## orthorhombic lithium orthophosphate (Li$_3$PO$_4$) in No. 62
G₀W₀@r2SCAN, before the exciton results
computed fundamental gap from G0W0 without electron–hole interaction: 9.78 eV

## triclinic Hg$_3$CaAs$_6$O$_{18}$Br$_2$ in No. 1
G₀W₀@r2SCAN, before the exciton results
computed fundamental gap from G0W0 without electron–hole interaction: 3.92 eV

## tetragonal GaInAg$_2$Se$_4$ in No. 82
G₀W₀@r2SCAN, before the exciton results
computed fundamental gap from G0W0 without electron–hole interaction: 1.20 eV

## tetragonal barium metatitanate in No. 99
G₀W₀@r2SCAN, before the exciton results
computed fundamental gap from G0W0 without electron–hole interaction: 3.51 eV

## BaSi2As2 in P42mc
G₀W₀@r2SCAN, before the exciton results
computed fundamental gap from G0W0 without electron–hole interaction: 1.02 eV

## monoclinic BaTlF$_5$ in No. 15
G₀W₀@r2SCAN, before the exciton results
computed fundamental gap from G0W0 without electron–hole interaction: 6.09 eV

## triclinic C$_{14}$H$_6$N$_6$Se in No. 2
G₀W₀@r2SCAN, before the exciton results
computed fundamental gap from G0W0 without electron–hole interaction: 1.68 eV

## orthorhombic mercury(II) chromate (HgCrO$_4$) in No. 63
G₀W₀@r2SCAN, before the exciton results
computed fundamental gap from G0W0 without electron–hole interaction: 2.98 eV

## triclinic Ba$_2$SiB$_2$F$_{14}$ in No. 1
G₀W₀@r2SCAN, before the exciton results
computed fundamental gap from G0W0 without electron–hole interaction: 13.05 eV